Computed values

Calculations on an unsupported (001) nanosheet comprising 6 cationic layers of m-ZrO2 (P21/c) (2 H2O adsorbed on each surface per 27 Å² cell) with r2SCAN on r2SCAN+rVV10 geometries (remark: not checked against measurements; sensitive to the arrangement of H) yield an absolute electrostatic potential energy difference between the vacuum regions on either side of the slab of 0.01 eV.